Computed values

Q: What does r²SCAN give for the (001) surface plane of orthorhombic PdFe2 (space group Immm, No. 71)?
A: The surface energy is 1.97 J/m².

Task: estimate the an optimally tuned hybrid (PBE-based) result for triclinic Cd3Li2GeTe3Se2S (space group P1, No. 1).
Answer: tuned share of exact exchange at short range 37.6 % and spread of the Wannier function that it's tuned on 3.03 Å²

Q: What does r²SCAN give for tetragonal VTaTiO6 (space group P-421m, No. 113)?
A: The lowest optical vibration at Γ is 38 cm⁻¹.

Task: estimate the GGA-PBEsol result for Li2Sc2CO2 (space group R-3m).
Answer: net magnetic moment 0.00 μB per atom

Task: estimate the r²SCAN+rVV10 result for the (001) surface of Bi2Se3 (space group Fddd).
Answer: surface energy 0.33 J/m²

Task: estimate the r²SCAN+rVV10 result for the (001) surface of Mg4InGa3Sb4Se4 (space group Pm).
Answer: surface energy 0.52 J/m²

Task: estimate the r²SCAN+rVV10 result for hexagonal Rh3Ti3SiP2 (space group P-62m, No. 189).
Answer: volume 13.8 Å³ per atom

Q: What does r²SCAN+rVV10 give for trigonal ordered MgTe0.75S0.25 (space group P3m1, No. 156)?
A: The static dielectric constant is 7.4.